Computed values

compound & space group & case & functional & remark & result \\
\hline
La/P co-doped tetragonal Hf$_{0.5}$Zr$_{0.5}$O$_{2}$ (P42/nmc) with 6.25% La and 6.25% P on the cation sites & - & stress-free, one quasi-random Hf14Zr14La2P2O64 cell & r²SCAN & the same calculation in r2SCAN+rVV10 missed its lab check; the polar phase is strongly distorted; a more distorted form of the stress-free polar phase is lower; the tetragonal cell is distorted, and is tetragonal only on average & energy relative to the polar o-phase (Pca2_1) -123.8 meV per formula unit \\
P42/nmc tetragonal HfO$_{2}$, Y on 6.25% of cation sites, compensating O vacancies on 1.56% of O sites & - & clamped to the polar phase's (001) plane at 0% biaxial strain, in its own lowest orientation, one quasi-random Hf30Y2O63 cell & r2SCAN+rVV10 & this method missed its lab check; the tetragonal cell is distorted, and is tetragonal only on average & total energy difference with respect to the Pca2_1 ferroelectric film 46.0 meV per formula unit \\
In-Ga-Zn oxide (amorphous, 1:3:2 metal atomic ratio) & - & O atom (neighbours Zn at 1.93 Å (which has 4 O), Zn at 1.98 Å (4 O), Zn at 1.99 Å (4 O), Zn at 2.00 Å (4 O)), defect-free, quenched sample 7, 1 eV broadening, energy scale calibrated to ZnO's measured peak & LAK with a full core hole on r2SCAN geometries & such values missed their lab check; a learned potential made the glass & rising-edge energy at 0.25 Mb in the O K-edge absorption spectrum 532.08 eV; O K-edge XAS intensity-weighted average energy (IWAE, 528–548 eV) 538.55 eV; X-ray absorption peak energy E$_{p}$ (O K edge, 1st of 3 peaks) 534.1 eV; O K-edge XAS peak position (peak 2 of 3) 537.8 eV; O K-edge photoabsorption peak location (no. 3 of 3) 542.9 eV \\
CuAu-I ordered InGaAs$_{2}$ & P-4m2 & vanadium at an interstitial site, an ordered alloy, in the lowest form on its migration path & HSE & not checked against measurements & lowest diagonal component of the elastic dipole tensor in its principal axes, for charge state +2 and a Fermi level at the valence band edge (positive if it swells the crystal) 1.3 eV; second-largest principal value of the elastic dipole tensor P$_{ij}$ at q = +2 with the Fermi level at the valence band edge (positive sign for expansion) 5.6 eV; P$_{max}$(q = +2, E$_{F}$ = E$_{VBM}$), largest eigenvalue of the elastic dipole tensor (positive = expansion) 7.4 eV \\
bare bixbyite Y$_{2}$O$_{3}$(111) surface & - & ligand transfer O* + NbCl5 → O-NbCl4* + Cl*, which hands Cl to a top Y atom (originally bonded to 5 O), 1.94 nm² cell & r2SCAN+rVV10 & - & ZPE correction to the activation energy from the adsorbed state 0.00 eV; zero-point vibrational energy correction to the TS energy, with separated reactants as the zero of energy 0.01 eV; zero-point correction to the adsorption energy before reaction 0.01 eV \\
non-crystalline In-Ga oxide of metal composition In:Ga = 1:1 & - & O atom (bonded to 1 In and 2 Ga at 1.84 to 2.07 Å), defect-free, quenched sample 8 & r²SCAN & such values missed their lab check; a learned potential made the glass & C_Q(¹⁷O) 6.01 MHz; EFG asymmetry parameter η 0.21 \\
isolated slab with 6 metal-atom layers built from bulk P21/c Hf$_{0.5}$Zr$_{0.5}$O$_{2}$ in the (111) orientation & - & Hf and Zr in alternate planes, bare, doped with 2 Y for Hf and 1 O vacancy per 49 Å² cell, dopants in the outermost cation layer & PBEsol on r2SCAN+rVV10 geometries & not checked against measurements & solution energy relative to bixbyite Y$_{2}$O$_{3}$ and monoclinic HfO$_{2}$ -0.250 eV per Y; Δ(E$_{vac}$,near − E$_{vac}$,far) on doping (faces near to and far from the dopants) -0.33 eV \\
splitting of surface-bound HI into adsorbed hydrogen and iodine atoms on Si/Ti-terminated Ti$_{5}$Si$_{3}$(0001) & - & - & r2SCAN+rVV10//rev-vdW-DF2 & the same calculation in rev-vdW-DF2 missed its lab check; run without spin, with rev-vdW-DF2's change with spin added; the program warned about an electronic state; the saddle is mainly another motion than the bond's breaking & activation energy from the adsorbed reactant 0.05 eV; transition-state energy referenced to the vapour-phase reactant -0.82 eV \\
acid hydrolysis of the Si–F bond in Si(SiH$_{3}$)$_{3}$–F (a cluster model of halogen-etched silicon) by H$_{3}$O⁺ in aqueous solution & - & 4 further explicit waters, etchant at 1 mol/L, associative path & ωB97M-V/C-PCM//B3LYP-D4 & this method missed its lab check; the change with temperature is unreliable; rough, as its top isn't a saddle; probably too high, as the hydronium must stay beside the bond & log10 of the pseudo-first-order Eyring rate constant per bond in s⁻¹ at 80 °C and 1 mol/L etchant -1.4; log10 of the pseudo-first-order Eyring rate constant per bond in s⁻¹ at 160 °C and 1 mol/L etchant -0.2 \\
N substituting for Si near the interface between Si$_{3}$N$_{4}$ and Si(001) & - & 2.1 Å into the Si from interface 1 & HSE & one site in one model; one charge is only metastable; includes a wider rearrangement of the stack; this method missed its lab check & -1/-2 trap level above the silicon valence band edge 1.22 eV \\
zinc-blende BN & - & Si$_{\mathrm{B}}$-Si$_{\mathrm{B}}$, charge 0, atom: Si with 4 N at 1.71 to 1.81 Å and 1 Si at 2.18 Å, part of the defect & r2SCAN ΔSCF & such values missed their lab check; the frozen core may make Si's shifts 10 to 20% too large & Si 2p XPS chemical shift vs. Si on the B site (q = +1) -2.36 eV; initial-state component of the Si 2p XPS chemical shift, referenced to silicon substituting for boron in the +1 charge state -1.91 eV; Si 2p XPS shift due to final-state effects (referenced to silicon substituting for boron in the +1 charge state) -0.45 eV \\
amorphous indium gallium oxide (2:1 In:Ga) with one O replaced by F & - & at an O site originally bonded to Ga at 1.87 Å, Ga at 1.89 Å, In at 2.41 Å, In at 2.47 Å & HISS & a learned potential made the glass; not checked against measurements; one site in one model; includes a lasting rearrangement of the glass & Fermi level, counted upwards from the conduction band minimum, at which the ion takes two electrons and parts into a neutral O vacancy and a distant ion (charge +1) 0.74 eV \\
individual cobalt adatom on a two-monolayer pseudomorphic ruthenium film on Pt(111) & - & - & RPBE & not checked against measurements; the added element's arrangement is assumed & hopping diffusion barrier E$_{hop}$ along the lowest-barrier direction 0.296 eV \\
amorphous Ga-Zn oxide (Ga:Zn = 1:2) & - & O atom (bonded to 1 Ga and 2 Zn; to 1 Ga and 3 Zn without the defect; 3.71 Å from the defect) at an O vacancy (charge +2; the missing O was bonded to 3 Zn; nearest metals Zn at 1.8 Å, Zn at 1.9 Å, Ga at 3.0 Å, Ga at 3.1 Å and Ga at 3.2 Å) & LAK on r2SCAN geometries & such values missed their lab check; a learned potential made the glass; includes a lasting rearrangement of the glass; the sign means little, as η is near 1 & C_Q(¹⁷O) -3.19 MHz \\
diffusion of the pair of substitutional C and a vacancy on N sites along the Σ5 (210)[001] symmetric tilt grain boundary in rock-salt TiN & - & - & RPBE & not checked against measurements & migration energy along [001] 3.19 eV; migration energy along [1-20] 3.38 eV; minimum migration barrier over directions, relative to the bulk value -0.94 eV; migration barrier in the easiest direction minus the bulk's, plus the segregation energy -0.97 eV \\
gas-phase ligand swap Zr(N(CH$_{3}$)$_{2}$)4 + SiH$_{2}$Cl$_{2}$ → Zr(N(CH$_{3}$)$_{2}$)3Cl + SiH$_{2}$ClN(CH$_{3}$)$_{2}$ & - & - & PW6B95-D3(BJ)//ωB97X-D3(BJ) & not checked against measurements & molar reaction enthalpy Δ$_{r}$H at T = 298 K -100.7 kJ/mol \\
thermal ALD of NiAl on Al-terminated NiAl(100) from NiCp(NO), then AlH3(N(CH3)3) & - & doses: 10 Pa for 2 s then 100 Pa for 10 s, with 5 s purges & a mean-field microkinetic model on optB88-vdW//rev-vdW-DF2 (worse than guessing on published processes) & this model missed its lab check; growth from the precursor alone may be false; the precursor already loosens a ligand as it lands; the model has no sink for the precursor's carbon, so any that stays limits growth; saturation is unsure, as dense layers rebuild the surface; no growth of NiAl, with solid AlN favoured; that may be false, as this functional puts deposition too far uphill; the co-reactant alone keeps depositing its own metal & net growth per cycle of aluminum at a deposition temperature of 100 °C 0.00 atoms/nm²; net growth per cycle of nickel at a deposition temperature of 100 °C 0.00 atoms/nm² \\
zinc-blende GaP & F-43m & N on P's site next to a vacancy of Ga, charge -1, spin 1, about C3v symmetry & r2SCAN on HSE06 geometries & - & total net spin on gallium atoms 0.15 electrons; total net spin on nitrogen atoms 0.01 electrons; total net spin on phosphorus atoms 1.84 electrons \\
BiSbTe$_{3}$ & P2/m & Fe$_{\mathrm{Bi}}$, an ordered alloy & HSE & a further charge may be stable; this method missed its lab check & maximum stable charge state, q$_{max}$ 0.00 e; lowest charge state that is stable -1 e \\
single Ti adatom at a close-packed step of V(110) & - & - & transition-state theory on PBEsol & the same calculation in r2SCAN+rVV10 missed its lab check on barriers; only a scale, as the barrier is under 3 kT & adatom jump rate per path on the terrace at 400 °C 3.3e+11 s⁻¹ \\
alpha-Al$_{2}$O$_{3}$ & - & Ga$_{\mathrm{Al}}$-Zn$_{\mathrm{Al}}$, charge +1, spin 1, about C1 symmetry, nucleus: O with 3 Al at 1.89 to 1.96 Å and 1 Zn at 2.07 Å, 2.63 Å from the atom with the most spin & r2SCAN on HSE06 geometries & HSE06, which gave the structure, may spread the hole too far; in a test radical the isotropic part was over 25% off the all-electron value & isotropic part of the ¹⁷O hyperfine tensor -19.7 MHz; uniaxial hyperfine constant b of the oxygen-17 nucleus (A∥ = a + 2b) -20.1 MHz \\
Si-O bond breaking in the Al silicate model anion Si(OH)$_{3}$-OAl(OH)$_{3}$⁻ by OH⁻ in aqueous solution & - & 3 further explicit waters, etchant at 1 mol/L, associative path & ωB97M-V/SMD//B3LYP-D4 & this method missed its lab check; continuum solvation is poor at so high a charge; includes the metal's uptake of water; the metal may hold too few waters; forms with a further bridge, which can be much lower, were left out & Gibbs energy ΔG of the 2nd intermediate (addition complex) relative to the infinitely separated reactants at 25 °C 49.9 kJ/mol; free energy of the third transition state (Si-O bond breaking) with respect to the isolated reactants at 25 °C 62.6 kJ/mol \\
a 5-atom Mn cluster on a free monolayer of MoS2, with one top S in 16 missing & - & lowest form found, unreacted with the surface & GGA-PBEsol & the same calculation in r2SCAN+rVV10 missed its lab check; each separated part has a vacancy of its own; rests on an intact structure that is metastable against reacting with the surface & energy released per atom when isolated adatoms aggregate into the cluster (positive if exothermic) -0.74 eV; E_(N−1) + E$_{1}$ − E$_{N}$ (adsorbed clusters and isolated adatom) -0.79 eV; fragmentation energy into adsorbed clusters of 3 and 2 atoms 0.62 eV \\
N_Si–H complex near the SiO$_{2}$/Si(001) interface (model 3) & - & 0.8 Å into the amorphous SiO2 from interface 1 & HSE & one site in one model; one charge is only metastable; the passivant doesn't stay bonded at the defect; its depth differs with its charge; this method missed its lab check & +2/0 trap level above the silicon valence band edge -0.81 eV; +1/0 trap level above the silicon valence band edge -1.69 eV \\
AlCl adsorbed on the mixed aluminum/rhodium-terminated (110) face of RhAl already covered with 5.9 chlorine atoms per square nanometer & - & 1.01 nm² cell & optB88-vdW//rev-vdW-DF2 & the same calculation in rev-vdW-DF2 missed its lab check on clean surfaces; an adsorbed state may be short-lived & energy of adsorption (negative = exothermic) -2.41 eV; coverage-induced change in adsorption energy from the clean surface (positive if weaker) 0.55 eV \\
clean Ir(111) surface & - & C atom (bonded to 3 H and C; C-C 1.51 Å; one of 2 alike) of intact adsorbed Ir(acac)3, coverage 0.63 per nm² & RPBE ΔSCF on r2SCAN+rVV10 geometries & not checked against measurements & core-level C 1s binding-energy shift (relative to C bonded to 3 H and C in gaseous Ir(acac)3, after adding the adsorbate-free surface's work function) -0.77 eV \\
rhombohedral BaTiO$_{3}$ & R3m & Er$_{\mathrm{Ti}}$ & DD-RSH-CAM & - & nearest-neighbour Er–O distance, charge state +1 2.15 Å; Er off-site displacement, q = +1 0.21 Å; nearest-neighbour Er–O distance, charge state -1 2.18 Å; Er off-site displacement, q = -1 0.13 Å \\
the gas-phase dissociative electron attachment e⁻ + Ti(SiMe3)(OMe)3 → Ti(SiMe3)(OMe)2 + OCH3⁻ & - & - & PBE0-D3(BJ)//ωB97X-D3(BJ) & not checked against measurements & thermodynamic threshold (T = 0 K) 2.94 eV \\
aq. HO$_{2}$⁻ oxidation of Si(SiH$_{3}$)F$_{2}$-SiH$_{3}$ (Si-Si bond, Si cluster model) & - & 2 further explicit waters, etchant at 1 mol/L, multistep oxidation & DLPNO-CCSD(T)/CBS//B3LYP-D4 plus ωB97M-V/SMD solvation & this method missed its lab check & ΔG(separated reactants → reactant complex) at 25 °C 28.5 kJ/mol; G(adduct intermediate) − G(separated reactants) at 25 °C -38.4 kJ/mol; G$_{rel}$ of TS2 (Si–O formation + Si–Si scission + O–O scission + H transfer, 25 °C, zero at isolated reactants) -22.5 kJ/mol; ΔG of the product complex vs. separated reactants (25 °C) -598.3 kJ/mol \\
amorphous SiO2 with 4.1 Si-CH3 per nm² & - & recoil ejection of Si from the surface, kick along the outward normal to the Si atom, which has 4 Si-O bonds to the surface and lies 5.60 Å below the highest atom, 1.45 nm² cell at 0 K, one trajectory after a recoil of 28.22 eV & r2SCAN molecular dynamics & a learned potential made the glass & magnetic moment from the spin density inside the Si's atomic spheres at a simulation time of 38.49 fs 0.15 Bohr magnetons; magnetic moment from the spin density inside the Si's atomic spheres at a simulation time of 47.49 fs 0.18 Bohr magnetons; magnetic moment from the spin density inside the Si's atomic spheres at a simulation time of 57.99 fs 0.23 Bohr magnetons; magnetic moment from the spin density inside the Si's atomic spheres at a simulation time of 71.49 fs 0.33 Bohr magnetons; magnetic moment from the spin density inside the Si's atomic spheres at a simulation time of 86.49 fs 0.40 Bohr magnetons; magnetic moment from the spin density inside the Si's atomic spheres at a simulation time of 101.49 fs 0.47 Bohr magnetons \\
In-Ga-Zn oxide (amorphous, 3:2:1 metal atomic ratio) & - & O atom (bonded to 3 In and 1 Ga at 1.86 to 2.60 Å), defect-free, quenched sample 8 & HSE06 on r2SCAN geometries & such values missed their lab check; a learned potential made the glass & C_Q(¹⁷O) -3.99 MHz \\
hexagonal La$_{2}$O$_{3}$ & - & Si$_{\mathrm{La}}$-V$_{\mathrm{O}}$, charge +2, spin 1/2, on the O site with 6 La at a mean 2.73 Å, about Cs symmetry, nucleus: Si with 4 O at 1.65 to 1.68 Å, part of the defect, 6.0 Å from the atom with the most spin & DD-PBE0 on HSE06 geometries & the isotropic part lacks core polarization & isotropic ²⁹Si hyperfine parameter A$_{iso}$ 1.08 MHz; ²⁹Si anisotropic HFCC A$_{aniso}$ (A∥ = A$_{iso}$ + 2A_aniso) -0.21 MHz \\